C14 Laves phase ScTc2 (space group P63/mmc), (10-10) surface; r²SCAN; surface energy: 2.26 J/m2
TiCu2P (space group I41/amd), (001) surface; r²SCAN; surface energy: 1.42 J/m2
Fe7Al12 (space group P-1), (1-11) surface; GGA-PBEsol; surface energy: 2.08 J/m2
spinel nickel germanate, (210) surface; r2SCAN+U; surface energy: 1.81 J/m2
Ca2 Ga7 Ge1 (space group P$\bar{4}$m2), (101) surface; r²SCAN; surface energy: 0.68 J/m2
As2 Mg1 Nd2 O2 Zn1 (space group P$\bar{4}$m2), (102) surface; r2SCAN+rVV10; surface energy: 0.93 J/m2
Ge1 Mn5 (space group P$\bar{1}$), (102) surface; r²SCAN; surface energy: 1.33 J/m2
Al2 Co3 Fe1 (space group P$\bar{3}$m1), (01$\bar{1}$2) surface; r²SCAN; surface energy: 2.39 J/m2
Er5 Ge3 N1 (space group P6$_{3}$/mcm), (10$\bar{1}$2) surface; r2SCAN+rVV10; surface energy: 1.59 J/m2
Y2O2(O2) (space group C2/m), (201) surface; GGA-PBEsol; surface energy: 1.00 J/m2
Fe13 Ge2 (space group C2/m), (114) surface; r²SCAN; surface energy: 2.22 J/m2
cotunnite-type strontium hydride (space group Pnma), (001) surface; r2SCAN+rVV10; surface energy: 0.72 J/m2
Mg2 P2 Zn1 (space group P3m1), (11$\bar{2}$0) surface; r²SCAN; surface energy: 0.88 J/m2
Pt8 Zr1 (space group I4/mmm), (411) surface; r²SCAN; surface energy: 1.96 J/m2
Ti4Ni4Si7 (space group I4/mmm), (211) surface, no spin; r²SCAN; surface energy: 2.02 J/m2
Cu2 Ga1 Sr1 (space group R$\bar{3}$m), (10$\bar{1}$4) surface; r²SCAN; surface energy: 0.92 J/m2
Ca2ZrO4 (space group Pbam), (110) surface; r²SCAN; surface energy: 1.27 J/m2
H3 I1 Sr2 (space group P$\bar{3}$m1), (0001) surface; r²SCAN; surface energy: 0.40 J/m2
N9 O1 P1 (space group P2$_{1}$/c), (120) surface; r2SCAN+rVV10; surface energy: 0.18 J/m2
B2 Ru1 V2 (space group Cmmm), (061) surface; r²SCAN; surface energy: 3.42 J/m2
K2NiF4-type strontium orthostannate (space group I4/mmm), (001) surface; r²SCAN; surface energy: 0.88 J/m2
titanium tin carbide MAX phase, (10$\bar{1}$1) surface; r²SCAN; surface energy: 1.76 J/m2
C2 Nb1 Ti3 (space group R$\bar{3}$m), (0001) surface; r²SCAN; surface energy: 1.98 J/m2
Ba1 Ni2 Zn9 (space group I4$_{1}$/amd), (101) surface, treated as non-magnetic; r²SCAN; surface energy: 1.04 J/m2